Compound, Space group, Method, Extinction coefficient at 193 nm
Ru3Pt5Al8, Pm-3m, DFT-PBEsol, 1.833